DFT results

Q: What does r2SCAN meta-GGA give for Cu<sub>4</sub>Mg<sub>2</sub>Sr (I4/mcm)?
A: The absolute value of the nuclear quadrupole coupling constant of magnesium is 6.79 MHz, the max. NQR freq. (Mg) is 1.92 MHz, the copper electric field gradient (V<sub>zz</sub>) is -3.44 ×10²¹ V/m², the EFG asymmetry parameter η at the Cu site is 0.21, the absolute value of the nuclear quadrupole coupling constant of copper is 18.3 MHz and the max. NQR freq. (Cu) is 9.22 MHz.

Q: What does r²SCAN+rVV10 give for LaAsOSe<sub>2</sub> (P4/nmm)?
A: The absolute value of the nuclear quadrupole coupling constant of arsenic is 75.0 MHz, the max. NQR freq. (As) is 37.5 MHz, the oxygen electric field gradient (V<sub>zz</sub>) is 1.46 ×10²¹ V/m², the EFG asymmetry parameter η at the O site is 0.00, the absolute value of the nuclear quadrupole coupling constant of oxygen is 0.905 MHz and the max. NQR freq. (O) is 0.272 MHz.

Q: What does r²SCAN+rVV10 give for BiScSr (I4/mmm)?
A: The absolute value of the nuclear quadrupole coupling constant of scandium is 18.3 MHz, the max. NQR freq. (Sc) is 3.64 MHz, the bismuth electric field gradient (V<sub>zz</sub>) is 3.40 ×10²¹ V/m², the EFG asymmetry parameter η at the Bi site is 0.00, the absolute value of the nuclear quadrupole coupling constant of bismuth is 34.7 MHz and the max. NQR freq. (Bi) is 5.78 MHz.

Q: What does r²SCAN+rVV10 give for YLiRb<sub>2</sub>Sb<sub>2</sub> (Ibam)?
A: The absolute value of the nuclear quadrupole coupling constant of antimony is 148 MHz and the max. NQR freq. (Sb) is 43.8 MHz.

Q: What does r2SCAN meta-GGA give for ScBaNaSi<sub>2</sub>O<sub>7</sub> (P2<sub>1</sub>/m)?
A: The absolute value of the nuclear quadrupole coupling constant of barium is 32.7 MHz, the max. NQR freq. (Ba) is 18.3 MHz, the scandium electric field gradient (V<sub>zz</sub>) is 0.76 ×10²¹ V/m², the EFG asymmetry parameter η at the Sc site is 0.85, the absolute value of the nuclear quadrupole coupling constant of scandium is 4.02 MHz and the max. NQR freq. (Sc) is 0.794 MHz.

Task: estimate the r2SCAN meta-GGA result for Mn<sub>3</sub>GeC (Pm-3m).
Answer: absolute value of the nuclear quadrupole coupling constant of germanium 16.0 MHz, max. NQR freq. (Ge) 2.67 MHz, carbon electric field gradient (V<sub>zz</sub>) 0.11 ×10²¹ V/m² and EFG asymmetry parameter η at the C site 0.00

Task: estimate the r2SCAN meta-GGA result for MgAu6In (Amm2).
Answer: absolute value of the nuclear quadrupole coupling constant of indium 10.2 MHz and max. NQR freq. (In) 1.65 MHz

Q: What does r2SCAN meta-GGA give for monoclinic K2ZnPt2O6 (C2/m)?
A: The absolute value of the nuclear quadrupole coupling constant of zinc is 13.8 MHz and the max. NQR freq. (Zn) is 4.14 MHz.

Q: What does r2SCAN meta-GGA give for GaLaCaGe (Amm2)?
A: The absolute value of the nuclear quadrupole coupling constant of lanthanum is 9.14 MHz, the max. NQR freq. (La) is 1.90 MHz, the gallium electric field gradient (V<sub>zz</sub>) is 5.94 ×10²¹ V/m², the EFG asymmetry parameter η at the Ga site is 0.60, the absolute value of the nuclear quadrupole coupling constant of gallium is 24.6 MHz and the max. NQR freq. (Ga) is 13.0 MHz.

Q: What does r²SCAN+rVV10 give for Cs3Ce3MnS8 (R-3m)?
A: The absolute value of the nuclear quadrupole coupling constant of manganese is 10.8 MHz and the max. NQR freq. (Mn) is 3.23 MHz.

Q: What does r²SCAN+rVV10 give for Cs4VS4 (P42/nmc)?
A: The absolute value of the nuclear quadrupole coupling constant of vanadium is 8.11 MHz, the max. NQR freq. (V) is 1.74 MHz, the sulfur electric field gradient (V<sub>zz</sub>) is 2.22 ×10²¹ V/m², the EFG asymmetry parameter η at the S site is 0.78, the absolute value of the nuclear quadrupole coupling constant of sulfur is 3.72 MHz and the max. NQR freq. (S) is 2.04 MHz.

Task: estimate the r2SCAN meta-GGA result for Au<sub>4</sub>LaCa<sub>2</sub>Ba (R-3m).
Answer: absolute value of the nuclear quadrupole coupling constant of calcium 2.75 MHz, max. NQR freq. (Ca) 0.589 MHz, lanthanum electric field gradient (V<sub>zz</sub>) -1.79 ×10²¹ V/m², EFG asymmetry parameter η at the La site 0.00, absolute value of the nuclear quadrupole coupling constant of lanthanum 8.92 MHz and max. NQR freq. (La) 1.91 MHz

Q: What does r²SCAN+U give for SnPuAgCl<sub>6</sub> (P-31c)?
A: The absolute value of the nuclear quadrupole coupling constant of chlorine is 14.1 MHz and the max. NQR freq. (Cl) is 7.77 MHz.

Task: estimate the r2SCAN meta-GGA result for Ga<sub>4</sub>RuCa (Pmma).
Answer: absolute value of the nuclear quadrupole coupling constant of ruthenium 19.5 MHz and max. NQR freq. (Ru) 5.25 MHz

Q: What does r2SCAN meta-GGA give for Ni<sub>2</sub>Hf<sub>2</sub>Mg<sub>3</sub> (Cmmm)?
A: The absolute value of the nuclear quadrupole coupling constant of nickel is 20.8 MHz and the max. NQR freq. (Ni) is 10.4 MHz.

Task: estimate the r2SCAN meta-GGA result for InAuBa (P-6m2).
Answer: absolute value of the nuclear quadrupole coupling constant of indium 267 MHz and max. NQR freq. (In) 44.5 MHz

Task: estimate the r2SCAN meta-GGA result for AgCuSrGe<sub>2</sub> (I-4m2).
Answer: absolute value of the nuclear quadrupole coupling constant of copper 0.602 MHz, max. NQR freq. (Cu) 0.301 MHz, silver electric field gradient (V<sub>zz</sub>) -0.26 ×10²¹ V/m², EFG asymmetry parameter η at the Ag site 0.00, germanium electric field gradient (V<sub>zz</sub>) 4.85 ×10²¹ V/m² and EFG asymmetry parameter η at the Ge site 0.16

Task: estimate the r²SCAN+rVV10 result for MoTa<sub>2</sub>Se<sub>6</sub> (C2/m).
Answer: absolute value of the nuclear quadrupole coupling constant of molybdenum 5.58 MHz and max. NQR freq. (Mo) 1.60 MHz

Q: What does r2SCAN meta-GGA give for Ca2ZnP2 (P63/mmc)?
A: The absolute value of the nuclear quadrupole coupling constant of zinc is 29.0 MHz and the max. NQR freq. (Zn) is 8.71 MHz.

Q: What does r²SCAN+rVV10 give for UKRbS<sub>4</sub> (Cmcm)?
A: The absolute value of the nuclear quadrupole coupling constant of potassium is 0.562 MHz and the max. NQR freq. (K) is 0.282 MHz.

Task: estimate the r2SCAN meta-GGA result for Na2TiO2S (C2/c).
Answer: absolute value of the nuclear quadrupole coupling constant of oxygen 0.518 MHz, max. NQR freq. (O) 0.140 MHz, sulfur electric field gradient (V<sub>zz</sub>) 3.05 ×10²¹ V/m², EFG asymmetry parameter η at the S site 0.37, absolute value of the nuclear quadrupole coupling constant of sulfur 5.11 MHz and max. NQR freq. (S) 2.61 MHz

Task: estimate the r2SCAN meta-GGA result for Al<sub>2</sub>Sr<sub>2</sub>Ge<sub>2</sub>P (C2/m).
Answer: absolute value of the nuclear quadrupole coupling constant of aluminum 1.58 MHz, max. NQR freq. (Al) 0.427 MHz, germanium electric field gradient (V<sub>zz</sub>) 7.99 ×10²¹ V/m², EFG asymmetry parameter η at the Ge site 0.11, absolute value of the nuclear quadrupole coupling constant of germanium 37.9 MHz and max. NQR freq. (Ge) 6.31 MHz

Task: estimate the r²SCAN+rVV10 result for C<sub>8</sub>H<sub>24</sub>AsInSi<sub>2</sub> (P-1).
Answer: absolute value of the nuclear quadrupole coupling constant of arsenic 39.1 MHz and max. NQR freq. (As) 22.4 MHz

Task: estimate the r2SCAN meta-GGA result for Zn2TiON2 (Cmc21).
Answer: absolute value of the nuclear quadrupole coupling constant of titanium 21.2 MHz, max. NQR freq. (Ti) 4.37 MHz, oxygen electric field gradient (V<sub>zz</sub>) 0.96 ×10²¹ V/m², EFG asymmetry parameter η at the O site 0.19, absolute value of the nuclear quadrupole coupling constant of oxygen 0.595 MHz and max. NQR freq. (O) 0.177 MHz